First-principles data

[r2SCAN meta-GGA] CoY4Se2S (P2/m): elastic constant (C46) = 16.9 GPa
[r2SCAN meta-GGA] Na3CaB5O10 (P-1): elastic constant (C11) = 53.4 GPa, elastic constant (C12) = 39.4 GPa, elastic constant (C13) = 42.2 GPa, elastic constant (C22) = 75.0 GPa, elastic constant (C23) = 45.5 GPa, elastic constant (C33) = 125 GPa
[r2SCAN+rVV10] TiZrTe3 (P21/m): elastic constant (C46) = 8.8 GPa
[r2SCAN meta-GGA] FeZr2Si2 (C2/m): elastic constant (C46) = 2.4 GPa
[r2SCAN meta-GGA] Ni2IrSn4 (C2/m): elastic constant (C44) = 67.3 GPa, elastic constant (C55) = 60.8 GPa, elastic constant (C66) = 48.0 GPa, elastic constant (C15) = -19.6 GPa, elastic constant (C25) = 7.6 GPa, elastic constant (C35) = -4.4 GPa
[r2SCAN meta-GGA] Ni4YSi (Cmmm): elastic constant (C11) = 256 GPa, elastic constant (C12) = 102 GPa, elastic constant (C13) = 114 GPa, elastic constant (C22) = 287 GPa, elastic constant (C23) = 118 GPa, elastic constant (C33) = 323 GPa
[r2SCAN meta-GGA] CuRh2Cr (P4/mmm): elastic constant (C11) = 337 GPa, elastic constant (C12) = 101 GPa, elastic constant (C13) = 174 GPa, elastic constant (C33) = 248 GPa, elastic constant (C44) = 132 GPa, elastic constant (C66) = 70.8 GPa
[r2SCAN meta-GGA] ZnNi8Co2 (C2/m): elastic constant (C11) = 356 GPa, elastic constant (C12) = 166 GPa, elastic constant (C13) = 104 GPa, elastic constant (C22) = 271 GPa, elastic constant (C23) = 174 GPa, elastic constant (C33) = 358 GPa
[r2SCAN meta-GGA] InMg (Pmma): elastic constant (C11) = 64.0 GPa, elastic constant (C12) = 32.4 GPa, elastic constant (C13) = 36.4 GPa, elastic constant (C22) = 66.6 GPa, elastic constant (C23) = 36.1 GPa, elastic constant (C33) = 70.0 GPa
[r2SCAN+rVV10] GaSe2 (Pm): elastic constant (C11) = 36.9 GPa, elastic constant (C12) = 4.3 GPa, elastic constant (C13) = 5.5 GPa, elastic constant (C22) = 116 GPa, elastic constant (C23) = 6.1 GPa, elastic constant (C33) = 62.8 GPa
[r2SCAN+rVV10] C10H8Cl2Fe (C2/c): elastic constant (C11) = 26.4 GPa, elastic constant (C12) = 5.9 GPa, elastic constant (C13) = 9.5 GPa, elastic constant (C22) = 37.8 GPa, elastic constant (C23) = 4.2 GPa, elastic constant (C33) = 24.7 GPa
[r2SCAN+U] CrMnF4 (P21/c): elastic constant (C46) = -16.2 GPa
[r2SCAN meta-GGA] HgMgS2 (Pmc21): elastic constant (C11) = 84.0 GPa, elastic constant (C12) = 48.9 GPa, elastic constant (C13) = 43.0 GPa, elastic constant (C22) = 79.8 GPa, elastic constant (C23) = 41.9 GPa, elastic constant (C33) = 95.7 GPa
[r2SCAN+rVV10] MoW3Se4S4 (P3m1): elastic constant (C11) = 225 GPa, elastic constant (C12) = 50.7 GPa, elastic constant (C13) = 10.7 GPa, elastic constant (C33) = 49.3 GPa, elastic constant (C44) = 16.0 GPa, elastic constant (C14) = 0.0 GPa
[r2SCAN meta-GGA] LiClO4·H2O (C2/c): elastic constant (C11) = 47.5 GPa, elastic constant (C12) = 20.0 GPa, elastic constant (C13) = 13.3 GPa, elastic constant (C22) = 59.3 GPa, elastic constant (C23) = 19.1 GPa, elastic constant (C33) = 52.3 GPa
[r2SCAN meta-GGA] PuIr2Si2 (P4/nmm): elastic constant (C11) = 280 GPa, elastic constant (C12) = 140 GPa, elastic constant (C13) = 140 GPa, elastic constant (C33) = 291 GPa, elastic constant (C44) = 70.4 GPa, elastic constant (C66) = 69.3 GPa